First-principles data

r²SCAN predicts that BaSr3Mg2AsP3 (#8) has a mean As–neighbor distance (2 nearest neighbors) of 2.788 Å and a mean P–neighbor distance (2 nearest neighbors) of 2.666 Å.

HSE06 gives Ba4AsP11 (#1) a mean As–neighbor distance (2 nearest neighbors) of 2.311 Å.

HSE06 gives BaAs3 (P21/c) a mean As–neighbor distance (2 nearest neighbors) of 2.431 Å.

HSE06 predicts that Ba4As5P7 (#1) has a mean As–neighbor distance (2 nearest neighbors) of 2.316 Å.